DFT (PBEsol) gives CdHg₂STe₂ (Cmc2₁, no. 36) (remark: without LO-TO splitting) a highest Γ-point phonon frequency of 267 cm^-1.